a-InGaZnO4 cooled at a rate of 270 × 10¹² K/s, Ga atom (bonded to 4 O; 2.92 Å from the defect) at an O vacancy (charge +2; the missing O was bonded to 1 In, 1 Ga and 1 Zn; nearest metals Zn at 1.7 Å, In at 2.1 Å, Ga at 2.9 Å, Zn at 3.2 Å and Zn at 3.5 Å) by DFT (r2SCAN) (remark: not checked against measurements; a learned potential made the glass; includes a lasting rearrangement of the glass; without the cell's charged background, about 0.2 eV higher per unit of positive charge; with the core hole its sign may differ) => initial-state contribution to the Ga 1s binding energy shift from the average over Ga atoms in the defect-free film 0.15 eV, defect-induced initial-state shift in the Ga 1s binding energy of the same atom 0.49 eV